Simulation summary

[TPSS] NbWS4 (#160): density of states within about 0.2 eV of the Fermi level = 0.436 states/eV per atom